Crystal & Space group & Method & Result \\
\hline
Y2TiAlN & P4/mmm, no. 123 & DFT-r2SCAN & NN Ti–N separation 2.04 Å; NN Y–N separation 2.44 Å; NN Y–Al separation 3.18 Å \\
CaPd8Al4 & I4/mmm, no. 139 & DFT-r2SCAN & NN Pd–Al separation 2.57 Å; NN Ca–Pd separation 2.96 Å \\